With r²SCAN+rVV10, we obtain for a free-standing Hf0.5Zr0.5O2 slab (parent phase: non-polar orthorhombic Pbcn, orientation: (101), cation layers: 8) (indices in the a, b, c = 4.9, 5.7, 5.2 Å setting, Hf/Zr alternating plane by plane, after adsorption of 2 H2O per side per 41 Å² cell) (remark: this method missed its lab check; it may have no barrier to the lower form; only metastable) a specific surface energy (mean of both faces, relative to the crystal and free H2O at 0 K) of 0.38 J m-2.